| Crystal | System | Method | Remark | Mean separation of the defect's carbon atom from 4 neighbouring carbon atoms [Å] |
|---|---|---|---|---|
| 4H-silicon carbide | Si-site vanadium adjacent to a C antisite on the Si site, 4H polytype, charge +1, Cs symmetry | HSE06 at r2SCAN's lattice | the defect has a further local mode, which wasn't calculated | 1.658 |